Computed values

compound  space group  theory  formation enthalpy [eV per atom]
Ti2ZnIn  P4/mmm  LDA  -0.24
Rb2PbCd2Se4  C2/m  PET-OMat-S+D3(BJ) (machine-learned potential)  -0.81